Task: estimate the SevenNet-0 (machine-learned potential) result for rhombohedral Sb (space group R-3m) (+2% biaxial strain in the (0001) plane).
Answer: energy relative to the unstrained cell 4.379 meV/atom and mean in-plane stress, positive in tension 1.048 GPa